Task: estimate the r²SCAN+rVV10 result for neutral Ni on the Ag site (Ni_{Ag}) in Ag2Cu3NiSn2 [Pmm2, no. 25] (32-atom cell, from the pure elements).
Answer: ΔEf -0.32 eV

Q: What does HISS give for cobalt(II) fluorosulfate [P-3, no. 147]?
A: The electron effective mass is 6.71 mₑ.

Q: What does GGA-PBEsol give for a neutral S vacancy (site 2 of 5) in Hg2Zn6S5Se3 [R3m] (48-atom cell, from the pure elements)?
A: The ΔEf is 2.28 eV.

Q: What does DFT-LDA give for a sheet of TlBr [Cmcm] (2 layers)?
A: The ionization potential (IP) is 5.45 eV.

Q: What does PET-OMat-S (machine-learned potential) give for MgCd3Zn2Te4S2 [Cm, no. 8]?
A: The formation energy from the elements is -0.59 eV atom⁻¹.

Q: What does GGA-PBEsol give for a (11-20) slab of CrRu3 [P-6m2, no. 187] (8.0 Å film)?
A: The work function Φ is 4.47 eV.

Q: What does HSE06+D3(BJ) give for neutral Hf on the Se site (Hf_{Se}) (site 3 of 5) in Hf4TaSe10 [P-3m1, no. 164] (45-atom cell, from the pure elements) (remark: doubtful: it includes the strain energy of another functional's geometry)?
A: The ΔEf is 4.57 eV.

Task: estimate the SOGGA result for a (110) slab of SrNiIn4 [Cmcm, no. 63] (8.6 Å film).
Answer: work function Φ 3.36 eV

Task: estimate the GGA-PBEsol result for ordered Zn0.5Cd0.5SnAs2 [I-4, no. 82].
Answer: cell volume per atom 26.4 A^3/atom

Q: What does r²SCAN+D3(BJ) give for a (110) slab of NaCaP [F-43m, no. 216] (4.7 Å film)?
A: The ionization potential (IP) is 3.72 eV.

Q: What does HSE give for K3CaHP2O8 [C2/m, no. 12]?
A: The theoretical maximum gap around the Fermi energy is 6.851 eV and the theoretical gap between the highest occupied and lowest unoccupied levels is 6.851 eV.

Task: estimate the HSE result for a Ge atom occupying a Ga lattice site (Ge_{Ga}) (9-fold site) in Y4PtGa12 [Im-3m, no. 229] (1 in 24) (remark: doubtful).
Answer: average DOS within approximately ±0.4 eV of the Fermi level 0.249 states/eV per atom

Q: What does HSE give for the (100) surface of CdZn4SSe4 [I-4m2] (6.0 Å film)?
A: The surface formation energy is 0.39 J/m^2.

Task: estimate the r²SCAN result for the (10-10) surface of Pd6Cu2Ge [P-62m] (18.8 Å film).
Answer: average nearest-neighbor distance 2.554 Å, film thickness (nucleus to nucleus) 17.11 Å and smallest interatomic separation 2.477 Å

Q: What does r²SCAN give for Li substituting for Cu in NbRh2Cu [P4/mmm] (1 in 8)?
A: The substitution energy is 0.10 eV.

Task: estimate the r²SCAN+rVV10 result for a (110) slab of Hf3TaNi2 [Fmm2, no. 42] (4.4 Å film).
Answer: work function Φ 3.95 eV

Q: What does GGA-PBEsol give for a (001) slab of WCr [P4/nmm, no. 129] (6.0 Å film)?
A: The work function Φ is 4.45 eV.

Q: What does HSE give for Pd6Au2Ag [C2/m, no. 12]?
A: The theoretical bandgap energy is 0.00 eV.

Task: estimate the r²SCAN result for a neutral Mo vacancy (site 1 of 3) in WMo [Amm2] (36-atom cell).
Answer: mean radial shift ⟨Δr⟩ of the defect's first neighbours (negative if inward) -0.016 Å and maximum atomic displacement in the host lattice 0.029 Å

Task: estimate the HSE result for a free-standing 2D crystal of MgSnO2 [Pmm2, no. 25] (1 layer) (remark: doubtful: it includes the strain energy of another functional's geometry).
Answer: formation energy from the elements -1.81 eV atom⁻¹

Task: estimate the PBEsol+DMFT result for a (0001) slab of Cr3Fe [R-3m, no. 166] (5.6 Å film).
Answer: largest persistent d-electron local moment in the paramagnet 2.365 Bohr magnetons and maximum instantaneous local moment of a d shell 3.094 Bohr magnetons

Task: estimate the HSE result for a neutral F vacancy (10-fold site) in SrPb2F6 [Immm] (36-atom cell, from the pure elements).
Answer: ΔEf 5.57 eV

Q: What does r²SCAN+rVV10 give for ordered Hf0.75Zr0.25Se0.25Te1.75 [Cm, no. 8]?
A: The average DOS within approximately ±0.4 eV of the Fermi level is 0.207 states/eV per atom.

Task: estimate the SevenNet-l3i5 (machine-learned potential) result for Cu2HgSiSSe3 [Cm, no. 8].
Answer: bulk modulus K 59 GPa